With DFT-r2SCAN, we obtain for a Ga atom (bonded to 5 O; 3.54 Å from the defect) at an O vacancy (charge +2; the missing O was bonded to 1 In and 2 Ga; nearest metals In at 2.3 Å, Ga at 2.5 Å, Ga at 2.9 Å, Ga at 3.1 Å and Ga at 3.3 Å) in amorphous In-Ga oxide (In:Ga = 1:5) (remark: such values missed their lab check; a learned potential made the glass; includes a lasting rearrangement of the glass) a quadrupole coupling C_Q of ⁷¹Ga of 7.2 MHz and a field-gradient asymmetry η of 0.87.